wurtzite indium monophosphide in P63mc, (10-10) surface, 14.5 Å film; HSE03; ionisation energy 5.42 eV; vs experimental value: InP (phase not stated): ionisation energy = 5.69 eV (photothreshold)
Na3PSe4 (sodium tetraselenophosphate) in P-421c, (100) surface, 11.1 Å film; MS2; ionisation energy 5.71 eV
In2GaSb2As in Cm, (010) surface, 9.0 Å film; PBE; ionisation energy 4.70 eV
MoSe2 (molybdenum(IV) selenide), 2D sheet; PBE; ionisation energy 5.32 eV
GeBiSbTe4 in R3m, 2D sheet, 1 layer; LAK (remark: doubtful); ionisation energy 4.73 eV
α-cristobalite-like CO2 in P41212, (100) surface, 6.1 Å film; HSE06@PBE; ionisation energy 10.80 eV
wolframite InTaO4 in P2/c, (010) surface, 11.6 Å film; HSE06; ionisation energy 8.09 eV
Bi2O2Te in I4/mmm, (101) surface, 3.8 Å film; PBE; ionisation energy 4.89 eV
SnO2 (tin(IV) oxide), (110) surface slab, about 7 Å thick; LDA; ionisation energy 6.90 eV
Ge2S3Se, sheet; PBEsol+D3(BJ) (remark: doubtful); ionisation energy 6.11 eV
HfTiO4 (hafnium titanate) in P21, (001) surface, 15.1 Å film; MS2; ionisation energy 4.48 eV
CsCd4As3 in R-3m, (11-20) surface, 11.2 Å film; r2SCAN; ionisation energy 4.02 eV
InGa3Se4 in P21/m, 2D sheet, 1 layer; r2SCAN+D3(BJ) (remark: doubtful); ionisation energy 6.04 eV
MgCd2S2Se in P3m1, (11-20) surface, 6.3 Å film; PBE; ionisation energy 5.97 eV
alpha-GeTe in R3m, (11-20) surface, 4.2 Å film; HSE06@PBE; ionisation energy 4.83 eV
1T-hafnium(IV) sulfide, 2D sheet, 2 layers; MS2; ionisation energy 6.61 eV
Ga2AlAs2Sb in P3m1, (11-20) surface, 10.3 Å film; HSE06; ionisation energy 5.27 eV
LiGaTe2 (lithium gallium ditelluride), (11-20) surface slab, about 11 Å thick (on the ordered crystal's own axes), with Se for the outermost Te; optB86b-vdW; ionisation energy 5.34 eV
CuCrF4 in Cmmm, (100) surface, 6.8 Å film; PBEsol (remark: doubtful); ionisation energy 5.73 eV
Al2AsBi in R3m, (11-20) surface, 8.6 Å film; HSE06; ionisation energy 4.99 eV
4H-SnS2 in P63mc, sheet, 3 layers; PBE+D3(BJ); ionisation energy 6.67 eV; vs experimental value: SnS2 (P-3m1): ionisation energy = 6.44 eV (single crystal, 300 K, slight surface contamination, possible band bending, XPS)
wurtzite magnesium telluride, (11-20) surface, 9.1 Å film; r2SCAN+rVV10; ionisation energy 6.20 eV
Sn3GeSe8 in P2/m, 2D sheet, 2 layers; HSE06@PBE; ionisation energy 6.29 eV
InGa5Te6 in Cm, 2D sheet, 1 layer; rev-vdW-DF2; ionisation energy 5.13 eV
MoSTe in R3m, sheet, 1 layer; r2SCAN+D3(BJ) (remark: doubtful); ionisation energy 6.04 eV
LiNiO2 (lithium nickel dioxide) in C2/m, (100) surface, 9.5 Å film; PBEsol; ionisation energy 6.34 eV
SnGe4Si in Imm2, (100) surface, 4.1 Å film, hydrogen-capped; PBEsol; ionisation energy 4.85 eV
rock-salt yttrium(III) nitride, (001) surface, 9.7 Å film; BLYP; ionisation energy 2.57 eV
Ge3Sb6SeS2Te9, sheet; PBEsol (remark: doubtful); ionisation energy 4.94 eV
MgCdS2 in R3m, (11-20) surface, 6.1 Å film; LDA; ionisation energy 6.12 eV
rock-salt magnesium monoxide, (110) surface, 10.4 Å film; PBE; ionisation energy 4.62 eV; vs experimental value: MgO (Fm-3m): ionisation energy = 6.7 eV (MIES)
akimotoite (magnesium metasilicate), (10-11) surface, 11.7 Å film; PBE; ionisation energy 5.49 eV